Calculated properties

the gas-phase reaction NiCl2(C2H4) → NiCl2 + C2H4 by a collision-limit estimate on CCSD(T)//PBE0-D3(BJ) (remark: not checked against measurements; the program warned about an electronic state) → common logarithm of an upper bound on the high-pressure-limit rate constant in s⁻¹ at 200 °C 9.7, common logarithm of an upper bound on the high-pressure-limit rate constant in s⁻¹ at 300 °C 10.8, common logarithm of an upper bound on the high-pressure-limit rate constant in s⁻¹ at 400 °C 11.6
gas-phase reaction Ti(nPr)(OMe)3 → Ti(OMe)3 + nPr by a collision-limit estimate on r2SCAN-D4//PBE0-D3(BJ) (remark: not checked against measurements) → common logarithm of an upper bound on the high-pressure-limit rate constant in s⁻¹ at 200 °C -4.2, common logarithm of an upper bound on the high-pressure-limit rate constant in s⁻¹ at 300 °C 0.1, common logarithm of an upper bound on the high-pressure-limit rate constant in s⁻¹ at 400 °C 3.2
gas-phase reaction WMeF5 → WF5 + Me by a collision-limit estimate on PBE0-D3(BJ) (remark: not checked against measurements) → common logarithm of an upper bound on the high-pressure-limit rate constant in s⁻¹ at 200 °C -2.7, common logarithm of an upper bound on the high-pressure-limit rate constant in s⁻¹ at 300 °C 1.0
gas-phase reaction GaMe2(iPr) → GaMe2 + iPr by a collision-limit estimate on ωB97M-V//PBE0-D3(BJ) (remark: not checked against measurements) → common logarithm of an upper bound on the high-pressure-limit rate constant in s⁻¹ at 400 °C -2.1